Within B3LYP-D4/C-PCM with 12 explicit outer waters, aqueous [Fe(C2H7NO)2(H2O)2]²⁺ (octahedral, quintet, ligand bound by 2 alcohol OH and 2 amine N, protonated at coordinated alcohol O ×2; ligand, in any protonation state: ethanolamine) is found to have an avg. d(Fe–N_amine) of 2.187 Å, a mean Fe–OH bond length to the ligand's alcohol group of 2.229 Å, a mean Fe–O(water) bond distance of 2.151 Å, a number of solute–H···OH₂ hydrogen bonds to the outer waters of 7 and a number of H-bonds accepted by the solute from the outer waters of 3.